r²SCAN + spin-orbit coupling gives CaIrIn4 (space group Pmma) (remark: The undoped crystal's own electrons and holes change the coefficient by 10 μV/K or more up to 10²¹ per cm³ at 300 K, up to 10²¹ at 600 K and up to 10²¹ at 900 K, and the second set's often at heavier doping and lower temperature too. Those values hang on the overlap, and on giving electrons and holes the same relaxation time. HSE06 gives these bands no gap) an intrinsic thermopower at room temperature of 1 uV/K, an intrinsic thermopower at 600 K of 3 uV/K and an intrinsic thermopower at 900 K of 5 uV/K.
HSE06 + spin-orbit coupling predicts that p-type conduction in β-K$_2$Te$_2$ (space group P6$_3$/mmc) has a 600 K Seebeck coefficient when doped to 1e+21 carriers per cubic centimeter of 64 uV/K.
r2SCAN meta-GGA predicts that Ca$_8$N$_5$ (space group F-43m) has a heat of formation of -0.9 eV/atom.
r2SCAN meta-GGA predicts that the 193Ir Mössbauer spectrum of NbNi2Ir (space group Cmcm) has an electric quadrupole splitting at the iridium nucleus of 2.11 mm/s, an electric field gradient V$_{zz}$ at Ir of 12.7 ×10²¹ V/m² and an EFG asymmetry parameter η at the Ir site of 0.71.
r2SCAN meta-GGA predicts that the Mössbauer signal from 193Ir nuclei in IrYLaO$_6$ (space group P-31c) has an electric quadrupole splitting at the iridium nucleus of 0.05 mm/s, an electric field gradient V$_{zz}$ at Ir of 0.27 ×10²¹ V/m² and an EFG asymmetry parameter η at the Ir site of 0.89.
r2SCAN meta-GGA predicts that the Mössbauer signal from 193Ir nuclei in IrRhHf$_2$ (space group Pmmn) has an electric quadrupole splitting at the iridium nucleus of 0.57 mm/s, an electric field gradient V$_{zz}$ at Ir of 3.66 ×10²¹ V/m² and an EFG asymmetry parameter η at the Ir site of 0.20.
r2SCAN meta-GGA gives Rb6Si2O7 (space group P21/c) (at 300 K) a percentage contribution of four-phonon processes to the scattering of heat-carrying phonons of 11 and a tunnelling contribution as a percentage of thermal conductivity of 34.
r²SCAN with HSE06 band edges predicts that the Ba$_{\mathrm{Li}}$ defect in ReBa$_2$LiN$_4$ (space group P2$_1$/m) (in the growth limit that most favours this defect) (remark: further charges may be stable) has a defect formation energy with E$_F$ halfway between the VBM and CBM of 0.34 eV.
r2SCAN meta-GGA predicts that HfNiPdPt (space group Pmmm) has an electric field gradient V$_{zz}$ at Hf of 5.30 ×10²¹ V/m², an EFG asymmetry parameter η at the Hf site of 0.17, a Hf quadrupolar coupling constant C$_Q$ (absolute value) of 432 MHz and a highest NQR transition frequency for Hf of 92.3 MHz.
r2SCAN meta-GGA predicts that IrMnO$_4$ (space group I4$_1$md) has a Weiss temperature of 56 K.
r²SCAN with HSE06 band edges gives vanadium substituting for copper in BaSrCu2Se2F2 (space group No. 99) a no. of unpaired electrons for defect charge -2 of 4.
r2SCAN meta-GGA gives Sn$_7$Pt$_2$La$_3$ (space group Cmmm) an electric field gradient V$_{zz}$ at Pt of -1.57 ×10²¹ V/m² and an EFG asymmetry parameter η at the Pt site of 0.14.
r2SCAN meta-GGA gives ReRbCl$_6$ (space group R-3) a spin stiffness D of 403 meV Å² and an exchange stiffness of 1.6 pJ/m.
r²SCAN+rVV10 gives the Mössbauer signal from 197Au nuclei in AuTl$_2$SbBr$_6$ (space group P1) an electric quadrupole splitting at the gold nucleus of -3.64 mm/s, an electric field gradient V$_{zz}$ at Au of -34.1 ×10²¹ V/m² and an EFG asymmetry parameter η at the Au site of 0.21.
r2SCAN meta-GGA gives PtRhCoNb (space group Pmmm) an electric field gradient V$_{zz}$ at Pt of 4.86 ×10²¹ V/m² and an EFG asymmetry parameter η at the Pt site of 0.70.
r²SCAN + spin-orbit coupling gives p-type conduction in InSrAs (space group Pnma) (remark: The undoped crystal's own electrons and holes change the coefficient by 10 μV/K or more up to 10²⁰ per cm³ at 300 K, up to 10²⁰ at 600 K and up to 10²⁰ at 900 K, and the second set's often at heavier doping and lower temperature too. Those values, of which some even have their sign reversed, hang on the overlap, and on giving electrons and holes the same relaxation time. r2SCAN can close a real gap. HSE06 gives these bands no gap) a 600 K Seebeck coefficient when doped to 1e+18 carriers per cubic centimeter of -6 uV/K and a 600 K Seebeck coefficient when doped to 1e+19 carriers per cubic centimeter of -5 uV/K.